DFT results

* In3S4 (Cmmm): PET-MAD-S 1.6 (machine-learned potential) bulk modulus 58 GPa
* BiNiAu6 (P4/mmm): hybrid DFT (HSE06) bulk modulus 122 GPa
* MgTiIrAl (F-43m): B1WC bulk modulus 169 GPa
* ZrTiMoCo (P4mm): PET-OMat-S (machine-learned potential) bulk modulus 154 GPa